BaTmFe4O7 [P21]; r2SCAN+U and HSE06; largest longitudinal e: 0.85 C/m²; largest longitudinal d: 9.6 pC/N; largest shear d: 18.4 pC/N; size of hydrostatic d: 0.1 pC/N; largest longitudinal g: 64.2 mV m/N; largest thickness coupling k2: 2.8 %
monoclinic Al3InN4 [#8]; DFT (r2SCAN); largest longitudinal e: 1.13 C/m²; largest longitudinal d: 4.4 pC/N; largest shear d: 7.1 pC/N; size of hydrostatic d: 0.4 pC/N; largest longitudinal g: 47.5 mV m/N; largest thickness coupling k2: 4.0 %
FeOF [Pmn21]; r2SCAN+U and HSE06; largest longitudinal e: 0.86 C/m²; largest longitudinal d: 5.4 pC/N; largest shear d: 10.7 pC/N; size of hydrostatic d: 2.7 pC/N; largest longitudinal g: 42.3 mV m/N; largest thickness coupling k2: 2.5 %
monoclinic AlAsIn2Se3 [#8]; r2SCAN+rVV10 and r2SCAN; largest longitudinal e: 0.32 C/m²; largest longitudinal d: 6.6 pC/N; largest shear d: 13.4 pC/N; size of hydrostatic d: 4.7 pC/N; largest longitudinal g: 66.8 mV m/N; largest thickness coupling k2: 1.8 %